| compound | system | method | mean C-W bond length to the surface [angstrom] | mean Bader charge of the largest adsorbed fragment of a molecule [e] | μ$_{cell}$(inhibited) − μ$_{cell}$(uninhibited), positive for the positive end outward [e Å] |
|---|---|---|---|---|---|
| bare W(110) slab | full inhibitor layer of C6H6 (bound by C6H6 → C6H5* + ½ H2), 1.48 nm² slab cell, inhibitor loading 2.7 molecules/nm² | r2SCAN+rVV10 | 2.38 | -1.50 | 1.20 |